Calculated properties

akimotoite (MgSiO3) [R-3], neutral Si-on-Mg antisite, 40-atom cell, from the pure elements | DFT (r2SCAN) | defect formation energy: 6.67 eV
Ti5Nb [P6/mmm], neutral Nb-on-Ti antisite (14-fold site), 36-atom cell, Ti-rich | DFT-PBE | defect formation energy: 0.08 eV
TiSi [Cmmm, #65], neutral Si on the Ti site (Si_Ti), in-plane strain: +0.8% biaxial, plane: (010), cell size: 32 atoms, μ_Si at the Si-rich limit | PET-OMat-S (machine-learned potential) | defect formation energy: 0.20 eV
SnGe [P3m1, #156], neutral Ge vacancy (V_Ge) (next to 3 Ge and 1 Sn), 32-atom supercell, Sn-rich conditions | DFT-PBE | defect formation energy: 0.71 eV
LiInTe₂ [P4/mmm, #123], neutral Te vacancy (V_Te) (next to 4 In and 2 Li), 32-atom supercell, elemental reference states | DFT-PBEsol | defect formation energy: 0.79 eV
Ga4Al2N5P [P3m1], neutral N vacancy (site 3 of 5), 36-atom cell, from the pure elements | DFT-PBE (remark: doubtful: it includes the strain energy of another functional's geometry) | defect formation energy: 2.86 eV
AlP [Imm2, #44], neutral P on the Al site (P_Al), in-plane strain: +0.8% biaxial, plane: (110), cell size: 32 atoms, μ_Al at the Al-rich limit | DFT-PBE | defect formation energy: 4.26 eV
ZrTiS₂Se₂ [P3̄m1, #164], neutral S vacancy (V_S), 24-atom supercell, elemental reference states | DFT (LDA) (remark: doubtful: it includes the strain energy of another functional's geometry) | defect formation energy: 3.81 eV
MnFe7N2 [P4/mmm], neutral Mn vacancy, 40-atom cell, from the pure elements | DFT-PBE | defect formation energy: 1.33 eV
ZrO₂ [Ccce, #68], neutral Zr vacancy (V_Zr), in-plane strain: +2% biaxial, plane: (110), cell size: 24 atoms, μ_Zr at the Zr-rich limit | DFT-PBEsol | defect formation energy: 16.41 eV
In₆GaAs₇ [P1, #1], neutral Ga interstitial (Gaᵢ), 28-atom supercell, elemental reference states | DFT (r2SCAN) (remark: doubtful: it includes the strain energy of another functional's geometry) | defect formation energy: 2.53 eV
BiTe [P3̄m1, #164], neutral Te vacancy (V_Te) (site 2 of 3), 36-atom supercell, Bi-rich conditions | PBE+D3 (remark: doubtful: it includes the strain energy of another functional's geometry) | defect formation energy: 1.43 eV
Y2ScInN4 [I-4m2], neutral Y-on-Sc antisite, 32-atom cell, from the pure elements | DFT (r2SCAN) | defect formation energy: 0.19 eV
YSc₂GaN₄ [R3m, #160], neutral Y vacancy (V_Y), 32-atom supercell, elemental reference states | PET-MAD-S 1.6+D3(BJ) (machine-learned potential) | defect formation energy: 8.00 eV
HfZr₂CN₂ [P3m1, #156], neutral Zr vacancy (V_Zr) (next to 3 C and 3 N), 24-atom supercell, elemental reference states | DFT-PBEsol | defect formation energy: 5.53 eV
Mo₂SeTe₃ [P3̄m1, #164], neutral Se on the Te site (Se_Te) (site 1 of 3), 36-atom supercell, elemental reference states | DFT-PBE (remark: doubtful: it includes the strain energy of another functional's geometry) | defect formation energy: -0.71 eV
Ta₃Ni₂Si [Fd3̄m, #227], neutral Ta on the Ni site (Ta_Ni), 24-atom supercell, elemental reference states | DFT-PBEsol | defect formation energy: 1.94 eV
Sr₂HfZrO₆ [Pmna, #53], neutral Zr on the Hf site (Zr_Hf), 40-atom supercell, elemental reference states | DFT-PBEsol (remark: doubtful) | defect formation energy: 0.46 eV
Lu₂Pd₂Pb [P4/mbm, #127], neutral Lu vacancy (V_Lu), 30-atom supercell, elemental reference states | DFT (r2SCAN) (remark: doubtful) | defect formation energy: 3.09 eV
ZrTi₃O₈ [Pm, #6], neutral O vacancy (V_O) (site 3 of 8), 24-atom supercell, elemental reference states | DFT-PBEsol | defect formation energy: 6.26 eV
orthorhombic MgGeN₂, neutral Mg vacancy (V_Mg), 32-atom supercell, elemental reference states | PET-OMat-S (machine-learned potential) | defect formation energy: 6.26 eV
Te [C2, #5], neutral O interstitial (Oᵢ), referenced to the elemental phases, 24 atoms per supercell, biaxial ε∥ = -2% in (112̄0) | PBE+D3 (remark: doubtful: it includes the strain energy of another functional's geometry) | defect formation energy: -0.11 eV
antifluorite Mg₂Si, neutral Cu interstitial (Cuᵢ), 24-atom supercell, Si-rich conditions | SCAN | defect formation energy: 0.98 eV
GeGa₂Te₄, neutral Te vacancy (V_Te) (next to 6 Ga) in a sheet, 28-atom supercell, elemental reference states | DFT-PBEsol | defect formation energy: 0.97 eV
hcp Zn [P6₃/mmc, #194], neutral Zn interstitial (Znᵢ), 36-atom supercell, elemental reference states | SevenNet-0 (machine-learned potential) | defect formation energy: 1.04 eV
InAl₃O₆ [R3, #146], neutral In vacancy (V_In), 40-atom supercell, elemental reference states | PBE+D4 (remark: doubtful: it includes the strain energy of another functional's geometry) | defect formation energy: 7.57 eV
In₂Al₂PAs₃ [R3m, #160], neutral As vacancy (V_As) (next to 4 In), 32-atom supercell, elemental reference states | revPBE (remark: doubtful: it includes the strain energy of another functional's geometry) | defect formation energy: 1.50 eV
In₄Sb₃As [P4̄3m, #215], neutral As on the In site (As_In), 32-atom supercell, elemental reference states | SevenNet-0 (machine-learned potential) | defect formation energy: 0.71 eV
IrAgCuAl₉ [P4mm, #99], neutral C interstitial (Cᵢ), 24-atom supercell, elemental reference states | PET-OMAD-S (machine-learned potential) | defect formation energy: 0.88 eV
Ge₂Si₅ [Cm, #8], neutral Ge vacancy (V_Ge) (site 3 of 4), 42-atom supercell, Ge-rich conditions | MACE-MPA-0 (machine-learned potential) | defect formation energy: 2.43 eV
SnGe5Si2 [P3m1], neutral Ge vacancy (next to 3 Si and 1 Sn), 32-atom cell, from the pure elements | BLYP | defect formation energy: 1.39 eV
PdAu [R-3m], neutral Au vacancy, under +0.75% of biaxial strain in the (0001) plane ({111} on the underlying cubic axes), 32-atom cell, Pd-rich | DFT-PBEsol (remark: doubtful) | defect formation energy: 1.31 eV